| Formula | System | Theory | Remark | Normal stress (at 12% strain) [GPa] | Normal stress (at 15% strain) [GPa] | Normal stress (at 18% strain) [GPa] |
|---|---|---|---|---|---|---|
| fcc Cu Σ9 (221)[1-10] symmetric tilt GB | 0 K tensile test normal to the GB at fixed cross section, bicrystal model with 40 sites, 2.5 Å smallest width and 12 Å GB spacing, plane waves up to 450 eV, elongation relative to the clean bicrystal, tension positive | RPBE | a rearranged structure's, as it has already given way in part | 9.1 | 9.9 | 11.4 |